First-principles data

formula & symmetry & system & theory & remark & result \\
\hline
Ti interstitial in hydrogenated amorphous silicon carbonitride (a-SiCN:H, 21 at.% H) & - & charge +4, Fermi level at mid-gap, mean over cells' lowest sites & r²SCAN+rVV10 on r²SCAN geometries & not checked against measurements; the glass is a bond-switching model; the guest binds to a flaw of the glass in some cells; the glass settled further in some cells & solution energy (against bulk Ti) 3.37 eV; solution energy (against a free Ti atom) -1.50 eV \\
TiN & Fm$\bar{3}$m, No. 225 & bismuth at the titanium position (BiTi), rich limits set by the pure elements or spontaneous vacancies, ignoring other compounds & DFT-r2SCAN & not checked against measurements & solution energy (Ti-rich, Bi from bulk Bi) 9.05 eV; solution energy (N-rich, Bi from bulk Bi) 6.84 eV \\
NiSi$_2$ & Fm$\bar{3}$m, No. 225 & indium in an interstitial position (In$_\text{i}$) & RPBE on r²SCAN geometries & not checked against measurements; it pushes an atom of Si off its site & solution energy (against bulk In) 4.54 eV \\
TiB$_2$ & P6/mmm, No. 191 & chromium at the titanium position (CrTi) & DFT-r2SCAN & not checked against measurements; may not be converged with the cell's size & solution energy (against bulk Cr and bulk Ti) 2.81 eV \\
ZrSiO$_4$ in the amorphous state & - & one Kr atom, at one cell's lowest site, centred 2.37 Å from the nearest atom of the undisturbed glass, closest contact Kr to O 2.79 Å & PBE0-D3(BJ) on r²SCAN+rVV10 geometries & not checked against measurements; a learned potential made the glass & solution energy (from the free gas, negative if bound) 0.54 eV \\
Ti$_2$AlC & P6$_3$/mmc, No. 194 & N bound to the Ti vacancy, N next to 2 Al and 2 Ti, one Al atom moved from its own site to a site of Ti, including the vacancy's formation, N taken from NH3 with release of H2, removed Ti referred to the pure element & PBEsol on rescaled r²SCAN geometries & not checked against measurements & solution energy (without zero-point energy) 4.17 eV; solution energy (with zero-point energy from r2SCAN) 3.74 eV \\
MoN & Pnma, No. 62 & tin in an interstitial position (Sn$_\text{i}$) & DFT-r2SCAN & not checked against measurements; the perfect host can distort, which makes this less sure; it pushes an atom of Mo off its site & solution energy (against bulk Sn) 11.47 eV \\
Zr atom dissolved interstitially in amorphous Ru$_{46}$W$_{28}$N$_{26}$ & - & relaxed from the largest voids, mean over sites & RPBE on r²SCAN geometries & not checked against measurements; a learned potential made the glass & solution energy (against bulk Zr) -1.78 eV \\
MoP & P$\bar{6}$m2, No. 187 & zinc at the phosphorus position (ZnP), rich limits set by the pure elements or spontaneous vacancies, ignoring other compounds & RPBE on r²SCAN geometries & not checked against measurements & solution energy (Mo-rich, Zn from bulk Zn) 0.83 eV; solution energy (P-rich, Zn from bulk Zn) 2.08 eV \\
CoSi$_2$ & Fm$\bar{3}$m, No. 225 & niobium at the cobalt position (NbCo) & DFT-r2SCAN & not checked against measurements & solution energy (against bulk Nb and bulk Co) 2.64 eV \\
Ta2N & P-31m & Sc on Ta's site & DFT-r2SCAN & not checked against measurements & solution energy (against bulk Sc and bulk Ta) -0.90 eV \\
Ir atom dissolved interstitially in amorphous GeSe & - & charge +3, Fermi level at mid-gap, mean over cells' lowest sites & PBEsol on r²SCAN geometries & not checked against measurements; a learned potential made the glass & solution energy (against bulk Ir) 0.15 eV; solution energy (against a free Ir atom) -8.23 eV \\
Ge atom dissolved interstitially in amorphous La$_2$O$_3$ & - & charge +3, Fermi level at mid-gap, mean over cells' lowest sites & DD-PBE0 on r²SCAN geometries & not checked against measurements; a learned potential made the glass; an electronic state is unsure; the glass settled further in some cells; this method may prefer other sites & solution energy (against a free Ge atom) -3.74 eV \\
ZrC & Fm$\bar{3}$m, No. 225 & zinc in an interstitial position (Zn$_\text{i}$) & RPBE on r²SCAN geometries & not checked against measurements & solution energy (against bulk Zn) 5.74 eV \\
HfAl$_2$O$_5$ in the amorphous state & - & one Ar atom, at one cell's lowest site, centred 0.64 Å from the nearest atom of the undisturbed glass, closest contact Ar to Al 2.63 Å & r²SCAN+rVV10 & not checked against measurements; a learned potential made the glass; bonds of the glass change & solution energy (from the free gas, negative if bound) 1.15 eV; zero-point correction to the solution energy 0.03 eV \\
Au atom dissolved interstitially in amorphous Si$_2$N$_2$O & - & charge -1, Fermi level at mid-gap, mean over cells' lowest sites & PBEsol on r²SCAN geometries & not checked against measurements; a learned potential made the glass & solution energy (against bulk Au) 1.73 eV; solution energy (against a free Au atom) -2.00 eV \\
Ti$_2$N & P4$_2$/mnm, No. 136 & niobium in an interstitial position (Nb$_\text{i}$) & PBEsol on r²SCAN geometries & not checked against measurements; it pushes an atom of Ti off its site & solution energy (against bulk Nb) 5.35 eV \\
NbC & Fm$\bar{3}$m, No. 225 & oxygen in an interstitial position (O$_\text{i}$), most stable site, O takes a site of C and pushes that atom out, O next to 6 Nb and 1 C, host C displaced off the lattice sites, O taken from O2 gas & DFT-r2SCAN & not checked against measurements; the defect's cell may have distorted, which slightly raises its energy & solution energy (without zero-point energy) 1.33 eV; solution energy (with zero-point energy) 1.34 eV \\
extra tin atom in porous organosilicate glass (SiCOH) with a 2:3 methyl-to-Si ratio & - & charge +1, Fermi level at mid-gap, mean over cells' lowest sites & r²SCAN+rVV10 on r²SCAN geometries & not checked against measurements; the glass is a bond-switching model & solution energy (against bulk Sn) 2.37 eV; solution energy (against a free Sn atom) -1.02 eV \\
IrAl & Pm$\bar{3}$m, No. 221 & osmium at the aluminum position (OsAl) & optB86b-vdW on r²SCAN geometries & not checked against measurements & solution energy (against bulk Os and bulk Al) 4.66 eV \\
Ca atom dissolved interstitially in amorphous TiO$_2$ & - & charge +2, Fermi level at mid-gap, mean over cells' lowest sites & HSE06 on r²SCAN geometries & not checked against measurements; a learned potential made the glass & solution energy (against a free Ca atom) -8.58 eV \\
OsAl & Pm$\bar{3}$m, No. 221 & lanthanum at the aluminum position (LaAl) & RPBE on r²SCAN geometries & not checked against measurements & solution energy (against bulk La and bulk Al) 3.84 eV \\
an extra Co atom in amorphous GeSe & - & charge +1, Fermi level at mid-gap, mean over cells' lowest sites & PBEsol on r²SCAN geometries & not checked against measurements; a learned potential made the glass; charge or spin leaves the guest in some cells & solution energy (against bulk Co) -0.24 eV; solution energy (against a free Co atom) -6.06 eV \\
WN & Pm$\bar{3}$m, No. 221 & rhenium at the tungsten position (ReW), rich limits set by the pure elements or spontaneous vacancies, ignoring other compounds & optB86b-vdW on r²SCAN geometries & not checked against measurements & solution energy (W-rich, Re from bulk Re) 0.75 eV; solution energy (N-rich, Re from bulk Re) -0.34 eV \\
ZrN & Fm$\bar{3}$m, No. 225 & iridium in an interstitial position (Ir$_\text{i}$) & optB86b-vdW on r²SCAN geometries & not checked against measurements; it pushes an atom of N off its site & solution energy (against bulk Ir) 8.66 eV \\
an extra In atom in amorphous Hf41Si11N48 & - & relaxed from the largest voids, mean over sites & DFT-r2SCAN & not checked against measurements; a learned potential made the glass & solution energy (against bulk In) 1.44 eV \\
Ir interstitial in a-SiOCN with 11% H & - & charge -1, Fermi level at mid-gap, mean over cells' lowest sites & r²SCAN+rVV10 on r²SCAN geometries & not checked against measurements; the glass is a bond-switching model & solution energy (against bulk Ir) 2.93 eV; solution energy (against a free Ir atom) -4.65 eV \\
RuTi & Pm$\bar{3}$m, No. 221 & tantalum at the ruthenium position (TaRu) & PBEsol on r²SCAN geometries & not checked against measurements & solution energy (against bulk Ta and bulk Ru) 1.76 eV \\
Ta & Im$\bar{3}$m, No. 229 & substitutional calcium impurity (CaTa) & optB86b-vdW on r²SCAN geometries & not checked against measurements; may not be converged with the cell's size & solution energy (against bulk Ca) 3.00 eV \\
Mg atom dissolved interstitially in amorphous WSi$_2$ & - & relaxed from the largest voids, mean over sites & PBEsol on r²SCAN geometries & not checked against measurements; a learned potential made the glass & solution energy (against bulk Mg) 0.01 eV \\
MoC & P$\bar{6}$m2, No. 187 & silver at the molybdenum position (AgMo), rich limits set by the pure elements or spontaneous vacancies, ignoring other compounds & DFT-r2SCAN & not checked against measurements & solution energy (Mo-rich, Ag from bulk Ag) 5.25 eV; solution energy (C-rich, Ag from bulk Ag) 4.82 eV \\
TaC & Fm$\bar{3}$m, No. 225 & He bound to the C vacancy, He next to 3 Ta and 3 C, including the vacancy's formation, He taken from He gas, removed C referred to the pure element & r²SCAN+rVV10 on rescaled r²SCAN geometries & not checked against measurements & solution energy (without zero-point energy) 4.49 eV; solution energy (with zero-point energy from r2SCAN) 4.57 eV \\